Computed values

According to PET-OMAD-S (machine-learned potential), Ag3In3Li2 (space group Cm) (-1.5% (001) biaxial strain) has an average volume per atom of 18 A^3/atom.

At the AM05 level, SeTeZn2 (space group R3m) (+1.2% (0001) biaxial strain) shows a calculated Eg^dir of 0.702 eV. In experiments on unstrained ZnSe0.5Te0.5 (alloy, F-43m), the band gap is 2.12 eV.

At the PET-MAD-S 1.6+D3(BJ) (machine-learned potential) level, Hf4S7Se (space group P3m1) shows a softest optical mode frequency at q = 0 (negative if unstable) of 14.41 cm-1.

According to GGA-PBE, Al3N4Y (space group C2/m) (in the YSc3N4 lattice) has an electron band mass of 0.16 m_e.

At the rev-vdW-DF2 level, OSSn (space group P213) (uniaxial strain ∥ [110]: +3%, transverse dimensions constant) (remark: doubtful: it includes the strain energy of another functional's geometry) shows a strain energy per atom of 10.71 meV per atom.

At the GFN1-xTB (tight binding) level, rock-salt GaP shows a Debye characteristic temperature from elastic data of 356.0 K. As measured, GaP (F-43m) has a Debye temperature of 446 K (300 K).

At the GGA-PBEsol level, HfNbO8Ti2 (space group Cmm2) (remark: doubtful: the average over energy may be far from the value at the Fermi level itself, and can even change the other way) shows a density of states N(E) averaged over approximately EF ± 0.4 eV of 0.346 states/eV per atom and a spin polarisation in the vicinity of the Fermi level of 37.95 %.

At the revPBE level, CdK2O6Se2 (space group R-3m) (remark: doubtful: it includes the strain energy of another functional's geometry) shows a ΔHf of -1.2 eV atom⁻¹.

According to SevenNet-l3i5 (machine-learned potential), GeO10Zr4 (space group Immm) (remark: without LO-TO splitting) has a highest phonon wavenumber at q = 0 (without LO–TO splitting) of 655 cm-1.

According to PET-OMat-S+D3(BJ) (machine-learned potential), CuSe2Y (space group P21/c) (-1.5% (100) biaxial strain) has a strain energy per atom of 4.002 meV per atom and a half-trace of the in-plane stress tensor (compression negative) of -2.151 GPa.

At the GGA-PBE level, a nanosheet of S3Sb4Se3 (biaxially strained in plane by +2%) shows a strain energy per atom of 2.840 meV per atom and an average in-plane stress σ2D (+ tensile, − compressive) of 0.707 N/m.

At the GGA-PBEsol level, La2MnAlO6 (space group C2/m) shows a theoretical density of 6.691 g cm⁻³, a mean nearest-neighbour distance of 1.998 angstrom, a lattice parameter a of 9.262 angstrom, a b of 5.453 angstrom, a lattice constant c of 5.526 angstrom and a β angle of the conventional unit cell of 125.9 deg.

At the rVV10 level, CdPbSe2 (space group P-6m2) shows an average volume per atom of 35 A^3/atom.

At the PBE0@PBE level, CdMgSSe (space group P3m1) (uniaxial strain ∥ [11-20]: +3.6%, transverse dimensions constant) shows a calculated Eg^dir of 3.181 eV.

According to EAM (force field), AgAu7 (space group Pmmm) (ε_[001] = +0.75%, uniaxial) has an average volume per atom of 17 A^3/atom.

At the r²SCAN level, In2CrO5 (space group Cmcm) shows a maximum atom-resolved spin moment of 2.110 Bohr magnetons.

At the GGA-PBE level, HfB (space group Fm-3m) (on the lattice of HfC) shows a density of states N(E) averaged over approximately EF ± 0.2 eV of 0.495 states/eV per atom and an average band velocity magnitude at EF of 7.234 10⁵ m/s.

At the r²SCAN level, Mo4N4Ta3W (space group P4mm) (-1.5% (001) biaxial strain) shows a density of states N(E) averaged over approximately EF ± 0.4 eV of 0.281 states/eV per atom.

At the GGA-PBE level, N3Nb2Ta (space group Cmcm) (Cmcm-ordered, unlike-pair fraction 56%) shows a ΔHf of -1.1 eV atom⁻¹.

At the PET-OMat-S (machine-learned potential) level, GeO8Si3 (space group Immm) (shear strain of +6.75% between the [010] and [100] directions) shows a softest optical mode frequency at q = 0 (negative if unstable) of 180.6 cm-1.

At the GGA-PBEsol level, FeNiO4Zn (space group Imma) shows a density of states N(E) averaged over approximately EF ± 0.4 eV of 0.497 states/eV per atom and a maximum atom-resolved spin moment of 1.384 Bohr magnetons.

According to LDA, GaInSc2Se6 (space group R3) (remark: doubtful: the gap is so narrow that the bands may be inverted) has a hole conductivity effective mass (directional harmonic mean) of 0.475 m_e.

According to PET-OMat-S (machine-learned potential), HfSi4Ti3 (space group Pm) (ε_[010] = +2%, uniaxial) has an average volume per atom of 16 A^3/atom.

At the GGA-PBE level, InP (+1% (001) biaxial strain) shows a theoretical density of 4.530 g cm⁻³, a mean nearest-neighbour distance of 2.589 angstrom, a shortest bond length from P to its first coordination sphere of 2.589 angstrom, a maximum distance from P to its first-shell neighbors of 2.589 angstrom and an out-of-plane strain ε⊥ for the (001) orientation of -1.060 %. Experimentally, unstrained InP (cubic, F-43m) has a density of 4.79 g/cm³.